Task: estimate the r²SCAN0 result for SrSc4Si5O17 (P21/m, #11) (remark: without LO-TO splitting).
Answer: highest phonon wavenumber at q = 0 (without LO–TO splitting) 1237 cm-1

Task: estimate the r2SCAN result for BSO4F (P3, #143) (remark: without LO-TO splitting).
Answer: highest phonon wavenumber at q = 0 (without LO–TO splitting) 1409 cm-1

Task: estimate the r²SCANh result for MgWO4 (C2) (remark: without LO-TO splitting).
Answer: highest phonon wavenumber at q = 0 (without LO–TO splitting) 988 cm-1
Measurements on MgWO4 (wolframite, P2/c) find a highest zone-centre phonon of 916.8 cm⁻¹ (highest Raman-active mode (Ag); infrared modes not listed, Raman spectroscopy).

Q: What does r2SCAN give for Ra3SiO (Pnma) (remark: without LO-TO splitting)?
A: The highest phonon wavenumber at q = 0 (without LO–TO splitting) is 275 cm-1.